{"formula": "triclinic MnNaAsPO7", "sg": "No. 1", "xc": "r2SCAN+U", "volume [Å³ per atom]": 12}
{"formula": "orthorhombic fluorosilane (SiH3F)", "sg": "No. 36", "xc": "DFT-HSE06", "theoretical band gap [eV]": 7.2}
{"formula": "cubic Ba3Sb", "sg": "No. 221", "xc": "DFT-PBE", "mass density [g/cm3]": 5.27, "decomposition energy (negative if stable) [meV/atom]": 175, "cohesive energy (E_coh) [eV per atom]": 2.59, "total density of states (TDOS) at E_F [per eV per atom]": 1.02}
{"formula": "orthorhombic Rh3Mn4Te4", "sg": "No. 38", "xc": "r2SCAN+rVV10", "magnetic moment [Bohr magnetons per atom]": 1.6}
{"formula": "KLuPo2", "sg": "P63/mmc", "xc": "r2SCAN+rVV10", "volume [Å³ per atom]": 36}
{"formula": "ThFeP2", "sg": "Cccm", "xc": "DFT-r2SCAN", "formation enthalpy [eV per atom]": -0.9}
{"formula": "triclinic Te7SCl2", "sg": "No. 1", "xc": "r2SCAN+D4", "volume [Å³ per atom]": 36}
{"formula": "CsBaF3", "sg": "R3c", "xc": "r2SCAN0", "formation enthalpy [eV per atom]": -3.7}